Simulation summary

single molybdenum adatom on Cu(100) whose surface layer is a quarter Au
functional: r²SCAN+rVV10
remark: this method missed its lab check on metal adatoms; the added element's arrangement is assumed; one such structure, met by chance
adsorption energy of the atom from vacuum, after it has incorporated into or reconstructed the surface: -3.223 eV